Simulation summary

- amorphous SiO2 with 4.1 OH per nm², etch step (*O)2SiF2 + HF(g) → (*O)SiF3 + *OH (HF breaking the Si-O back bond), at a site where one Si atom starts bonded to F at 1.58, F at 1.58, O at 1.59, O at 1.61 Å, 1.45 nm² cell: transition-state theory on RPBE//r2SCAN+rVV10 (remark: r2SCAN+rVV10 missed its lab check on barriers; one patch of a glass that a learned potential made; one site of one small amorphous model; the surface is metastable, as it has a lower form) log10 of the rate per empty site in s⁻¹ for gas-phase reactant at 1 Torr crossing the barrier at 25 °C -11.4, log10 of the rate per empty site in s⁻¹ for gas-phase reactant at 1 Torr crossing the barrier at 250 °C -5.5, log10 of the rate per empty site in s⁻¹ for gas-phase reactant at 1 Torr crossing the barrier at 600 °C -2.3
- Al(C2H5)I adspecies on the Al termination of Al3Ta(110): r2SCAN+rVV10//rev-vdW-DF2 (remark: the same calculation in rev-vdW-DF2 missed its lab check) formation energy ΔEf with respect to solid aluminum and gaseous CH4, HI and H2 -0.70 eV
- formerly bare TiN(100) after exchanging 8.4 N per nm² for O at 2 O per N, 0.71 nm² cell: rev-vdW-DF2//r2SCAN+rVV10 (remark: a rebuilt layer, which a real surface needn't reach) work function 3.90 eV, ΔWF vs. unmodified surface 0.71 eV
- Si dangling bond (backed by two Si and one O) near the interface of SiO2 on Si(001) under 1.5% biaxial tension, 0.8 Å into the Si from interface 2: r²SCAN (remark: one site in one model; the same calculation in HSE06 failed its lab check) effective correlation energy U (negative for negative-U behavior), charge state 0 0.87 eV
- TaCl4(NH2) → TaCl4 + NH2 (gas phase): B2GP-PLYP-D3(BJ)//ωB97X-D3(BJ) (remark: not checked against measurements) D_0 3.73 eV
- BH2Cl adsorbed on the Mo(110) surface: rev-vdW-DF2 (remark: this method missed its lab check on binding energies) free energy of adsorption with harmonic vibrational contributions at 200 °C and 10 Pa -1.45 eV, free energy of adsorption with harmonic vibrational contributions at 300 °C and 10 Pa -1.19 eV, free energy of adsorption with harmonic vibrational contributions at 400 °C and 10 Pa -0.93 eV
- HCl adsorbed on the clean In0.5Ga0.5As(110) surface, coverage 0.69 per nm², intact: RPBE-D3//r2SCAN+rVV10 (remark: the same calculation in r2SCAN+rVV10 missed its lab check; the alloy is an ordered stand-in; at best metastable, as a reacted form is lower in r2SCAN+rVV10) energy of adsorption, negative when adsorption is favorable -0.40 eV
- Mg + Y system (two neutral atoms in free space), lowest electronic state found, relative to the separate atoms: scalar-relativistic Hartree-Fock (remark: not checked against measurements) potential energy of interaction with the atoms 0.2 Å apart 8871.2 eV, potential energy of interaction with the atoms 0.25 Å apart 5523.7 eV, potential energy of interaction with the atoms 0.3 Å apart 3601.9 eV, potential energy of interaction with the atoms 0.35 Å apart 2463.6 eV, potential energy of interaction with the atoms 0.4 Å apart 1761.4 eV, potential energy of interaction with the atoms 0.45 Å apart 1304.3 eV